Calculated properties

Crystal & Space group & Case & Functional & Result \\
\hline
Ir$_{2}$Sc$_{3}$Zn (101) & P4/mmm & 6.1 Å film & DFT (LDA) & calculated electronic band gap 0.00 eV \\
LiBr (lithium bromide) & P4$_{2}$/mnm & Se$_{Br}$ center, 1 in 16 & PBEsol+D3(BJ) & M$_{tot}$ per cell 1 μB; maximum local spin moment 0.814 μB \\
La$_{3}$RuTe$_{2}$ & I4/mmm & Ba$_{La}$ center (6-fold site), 1 in 15 & DFT-PBEsol & density of states N(E) averaged over approximately E$_{F}$ ± 0.4 eV 0.580 states/eV per atom \\
AgAu$_{5}$Ba$_{8}$ & I$\bar{4}$ & - & DFT-r2SCAN & unit-cell edge length a 10.15 Å; c-axis length 10.12 Å \\